MnRbCl2Br (I4/mcm), neutral Rb vacancy (VRb), 40-atom cell by r2SCAN meta-GGA (remark: doubtful: the moment doesn't fit the electron count, so bands are partly filled on this k-mesh) => net spin moment of the cell 0.746 μB, largest spin moment on one atom 4.498 μB
K2SiP2 (Ibam), Ge incorporated on the Si sublattice (GeSi), 1 in 6 by revTPSS (remark: doubtful: it includes the strain energy of another functional's geometry) => substitution energy 0.54 eV
Cr3N2 (R-3c), neutral N vacancy, 40-atom cell by r2SCAN meta-GGA (remark: doubtful: the average over energy may be far from the value at the Fermi level itself, and can even change the other way) => density of states within about 0.4 eV of the Fermi level 1.000 states/eV per atom
low-pressure Mg3BN3, Ge incorporated on the B sublattice (GeB), 16.7% Ge by r2SCAN0 => calculated widest gap near the Fermi level 2.356 eV, calculated gap between filled and empty levels 2.356 eV, net spin moment of the cell 1 μB, largest spin moment on one atom 0.201 μB
CaSr4O5 (I4/m), (110) slab, 16.9 Å film by HISS => calculated band gap 3.89 eV
Ru12W (Im-3), Au incorporated on the Ru sublattice (AuRu), 1 in 24 by LAK => density of states within about 0.4 eV of the Fermi level 1.033 states/eV per atom
CuPtZr4 (I422), (100) slab, 6.6 Å film by r2SCAN+SOC => work function 3.27 eV
kesterite ZnCu2GeS4 (I-4), Sc incorporated on the Cu sublattice (ScCu) (site 1 of 2), 1 in 8 by GGA-PBEsol (remark: doubtful) => net spin moment of the cell 0.372 μB, largest spin moment on one atom 0.092 μB
Cu2NiO4 (Fddd), Co incorporated on the Ni sublattice (CoNi), 1 in 4 by GGA-PBEsol => substitution energy -0.80 eV
RhRb2F6 (P-3m1) by SevenNet-l3i5 (machine-learned potential) => energy of formation -2.26 eV/atom
Pt2Pd4In (C2/m) by mBEEF => density of states within about 0.2 eV of the Fermi level 0.903 states/eV per atom
CdInPSe (R3m), (11-20) surface, 8.4 Å film by HSE06 hybrid DFT => calculated smallest direct gap 2.076 eV
HfZrGe2As2 (P4mm), Sb substituting for As (5-fold site), 1 in 8 by PET-OMat-S (machine-learned potential) => substitution energy 0.66 eV
InSb3S2Te4 (Pm) by HSEsol => calculated band gap 0.65 eV
Cu2Te2O5Cl2 (P-4) by HSE06 hybrid DFT (remark: not the ground state; doubtful) => calculated widest gap near the Fermi level 3.059 eV
InAg2 (Pnma) by HSE06 hybrid DFT => density of states within about 0.4 eV of the Fermi level 0.248 states/eV per atom
ZrSc2MgO (P2/m), F incorporated on the O sublattice (FO), 1 in 6 by r2SCAN meta-GGA => density of states within about 0.4 eV of the Fermi level 0.644 states/eV per atom
AlGa3P3Sb (R3m), neutral P on the Ga site (PGa) (next to 4 P), 32-atom cell, from the pure elements by r2SCAN meta-GGA (remark: doubtful) => defect formation energy 2.73 eV
MgLiCsS2 (I-4m2), neutral native Cs interstitial (Cs_i), 25-atom cell, from the pure elements by PET-OMat-S (machine-learned potential) => defect formation energy 2.30 eV
Ta2HfV2C5 (R3m), Si incorporated on the C sublattice (Si_C) (next to 3 Hf and 3 Ta), 1 in 20 by OFR2 (remark: doubtful: it includes the strain energy of another functional's geometry) => substitution energy 4.33 eV
Sn2Al3PtCa3, slab model of the (10-10) surface, about 12 Å thick (on the ordered crystal's own axes), with Li for the outermost Ca by HSE06 hybrid DFT => density of states within about 0.2 eV of the Fermi level 0.374 states/eV per atom
TlBaAs (P3m1), (11-20) slab, 9.2 Å film by optB88-vdW => electron affinity 2.98 eV
LaYRuPd (F-43m), (110) surface, 9.9 Å film by MACE-MPA-0 (machine-learned potential) => surface energy 0.83 J/m2
Ga6V6Hf (Immm), neutral Hf on the vanadium site (Hf_V) (site 2 of 2), 26-atom cell by r2SCAN meta-GGA => density of states within about 0.4 eV of the Fermi level 0.774 states/eV per atom
Cr2Zr3N5 (C2/m) by HSE12s => density of states within about 0.2 eV of the Fermi level 0.248 states/eV per atom, spin polarisation near the Fermi level -0.82 %, largest spin moment on one atom 2.514 μB
InZn2Y8 (C2/m), (110) slab, 9.6 Å film by r2SCAN meta-GGA => density of states within about 0.2 eV of the Fermi level 1.184 states/eV per atom
Hf4GeSi (P4/mcc), vanadium incorporated on the Hf sublattice, 1 in 16 by r2SCAN+SOC (remark: doubtful: it includes the strain energy of another functional's geometry) => substitution energy 1.09 eV
In3AuCo (P3m1), (11-20) slab, 9.0 Å film by HISS => calculated band gap 0.00 eV
WGe2 (I4/mmm), Ni substituting for Ge, 5.56% Ni by GAM => density of states within about 0.4 eV of the Fermi level 0.363 states/eV per atom
Sr3Al2O6 (I4/mmm), S substituting for O (next to 2 Al), 1 in 24 by HSEsol => calculated widest gap near the Fermi level 2.782 eV, calculated gap between filled and empty levels 2.782 eV; vs measured: undoped Sr3Al2O6 (Pa-3): band gap = 6.3 eV
Cu2Ge3O8 (C2/m), (110) slab, 9.7 Å film by PBEsol+U (remark: not the ground state; doubtful: it includes the strain energy of another functional's geometry) => surface energy 1.13 J/m2
Hf3N4 (R-3m), (11-20) slab, 6.8 Å film by HSE12 => ionization energy 4.44 eV